DFT results

Compound & Space group & System & Theory & Remark & LTC at room temperature with the defect modelled solely by changes in interatomic force constants [W/m·K] \\
\hline
4H-SiC & P63mc & Pd on Si's site, 4H polytype, hexagonal (h) Si site, charge -1, 3 unpaired electrons, no free-carrier scattering, 1e20 defects/cm³, averaged over directions & HSE06 (partly with r2SCAN force constants) + T-matrix and Boltzmann transport & the same calculation in r2SCAN missed its lab check on dopants that give free carriers; the defect's scattering is probably a little low; leaves out scattering by the defect's spin or reorientation; from a small supercell, whose images affect the defect strongly & 282 \\